NiSc2B4 (Ibam, No. 72) by r2SCAN meta-GGA => density 3.543 g/cm³, mean distance to the nearest neighbour 1.851 Å, lattice constant a 7.561 Å, lattice constant b 9.808 Å, lattice constant c 4.850 Å, mean distance from the B site to its first shell of neighbours 1.550 Å
Mo2Si (P-31m, No. 162) by r2SCAN meta-GGA => density 6.903 g/cm³, mean distance to the nearest neighbour 2.409 Å, lattice constant a 5.869 Å, lattice constant c 5.322 Å, mean distance from the Si site to its 6 nearest neighbours 2.474 Å
Ru3Cr (Pm-3m, No. 221), +0.8% uniaxial strain along [001] by r2SCAN meta-GGA => density 11.21 g/cm³, mean distance to the nearest neighbour 2.641 Å, shortest distance from Ru to its first shell of neighbours 2.641 Å, longest distance from Ru to its first shell of neighbours 2.655 Å, mean transverse strain -0.271 %
hafnium monosilicide (Cmmm, No. 65) by r2SCAN meta-GGA => density 9.817 g/cm³, mean distance to the nearest neighbour 2.702 Å, lattice constant a 3.868 Å, lattice constant b 4.788 Å, lattice constant c 3.774 Å, mean distance from the Hf site to its 12 nearest neighbours 2.943 Å [expt.: HfSi (FeB type, Pnma): density 10.27 g/cm³]
Pd2C (I4/mcm) by DFT (PBEsol) => density 10.65 g/cm³, mean distance to the nearest neighbour 2.291 Å, lattice constant a 5.237 Å, lattice constant c 5.112 Å, mean distance from the C site to its 10 nearest neighbours 2.344 Å
AlBiO3 (P21/m, No. 11) by HSE06 hybrid DFT => density 7.157 g/cm³, mean distance to the nearest neighbour 1.877 Å, lattice constant a 5.903 Å, lattice constant b 3.616 Å, lattice constant c 6.553 Å, β of the conventional cell 109.6 ° [expt.: AlBiO3 (perovskite, R3c): density 8.201 g/cm³ (from unit-cell volume)]
InZn7Ba2 (P-4m2, No. 115) by r2SCAN meta-GGA => density 6.156 g/cm³, mean distance to the nearest neighbour 2.830 Å, lattice constant a 4.557 Å, lattice constant c 11.00 Å, mean distance from the In site to its 4 nearest neighbours 2.742 Å
NaBe2Zn2P3 (R3m), R3m order with 67% unlike pairs by HSE06 hybrid DFT => density 3.278 g/cm³, mean distance to the nearest neighbour 2.329 Å, lattice constant a 3.836 Å, lattice constant c 63.13 Å
HgPb2Sn2Te5 (Cm, No. 8) by DFT (PBEsol) => density 7.942 g/cm³, mean distance to the nearest neighbour 3.095 Å, lattice constant a 14.73 Å, lattice constant b 4.448 Å, lattice constant c 10.82 Å, β of the conventional cell 118.5 °
HgSn2Pb2S5 (Cm, No. 8), Cm order with 50% unlike pairs by r2SCAN meta-GGA => density 6.492 g/cm³, mean distance to the nearest neighbour 2.644 Å, lattice constant a 34.22 Å, lattice constant b 4.198 Å, lattice constant c 7.328 Å, β of the conventional cell 100.1 °
W4Cr3 (R-3m) by r2SCAN meta-GGA => density 14.95 g/cm³, mean distance to the nearest neighbour 2.620 Å, lattice constant a 4.298 Å, lattice constant c 18.56 Å, mean distance from the Cr site to its 8 nearest neighbours 2.636 Å
CdTa2 (I4/mmm, No. 139) by r2SCAN meta-GGA => density 13.90 g/cm³, mean distance to the nearest neighbour 2.853 Å, lattice constant a 3.432 Å, lattice constant c 9.620 Å, mean distance from the Cd site to its 10 nearest neighbours 2.996 Å